DFT results

Within PBEsol, Cd2Pb2AsP2Sb (space group C2) is found to have a formation energy of 0.1 eV/atom.